First-principles data

compound; space group; functional; B_0 [GPa]
rhombohedral Pd-Cu-In compound Pd₂CuIn₄; R-3m; PBEsol; 88
cubic LuAlH₆ (lutetium aluminum hydride); Fm-3m; SevenNet-0 (machine-learned potential); 52
triclinic Sn₂Hg₃RbCsS₈; P1; r2SCAN; 16
trigonal Ga₆Nb₁₂B₅C; P-31m; SevenNet-l3i5 (machine-learned potential); 173
monoclinic Pb₂CdSnTe₄ (lead cadmium tin telluride); P2/m; SG4; 49
orthorhombic Co-Rh-Cu-Al compound CoRh₃Cu₄Al₈; Imm2; PET-OMat-S (machine-learned potential); 148
orthorhombic Al₂GaCuIr₂Ti₃; Amm2; PET-MAD-S 1.6 (machine-learned potential); 150
monoclinic Y₅Ge₄ (yttrium germanide); C2/m; MACE-MPA-0 (machine-learned potential); 69
tetragonal Ba₂AgZn₃Sb₄ (barium silver zinc antimonide); P-4m2; r2SCAN; 51
Mo4C3; R3m; SevenNet-0 (machine-learned potential); 236
tetragonal Ru₄Ba₄AsP₃; I4mm; PBEsol; 36
monoclinic V-W-Rh compound V₃WRh₈; C2/m; PET-MAD-S 1.6 (machine-learned potential); 223
tetragonal V-Pd compound V₄Pd₅; I4/mmm; PBEsol; 215
Ag4CuPd5; Amm2; SevenNet-0 (machine-learned potential); 121
cubic Ba₆ScPbO₂ (barium scandium lead oxide); Fm-3m; PBEsol; 34
triclinic Sc₂SbAsO₈; P-1; SevenNet-l3i5 (machine-learned potential); 170
tetragonal Sr₄Sb₂O; I4mm; PBEsol; 42
monoclinic Pd₂Pt₃Te (palladium platinum telluride); C2/m; PET-OMat-S (machine-learned potential); 172
KNaCu2S2; Imm2; PET-MAD-S 1.6+D3(BJ) (machine-learned potential); 48
orthorhombic ordered Zr₂Al₀.₅In₀.₅; Amm2; MACE-MPA-0 (machine-learned potential); 103
V5Mo3; P4/mmm; MACE-MPA-0 (machine-learned potential); 238
monoclinic ordered Hf₀.₅Zr₂.₅C₂; C2/m; MACE-MPA-0 (machine-learned potential); 170
tetragonal Ga₄PBi₂Sb; P-42m; PET-OMat-S (machine-learned potential); 44
trigonal Sc₃GeS₂; P-3m1; HSE06; 90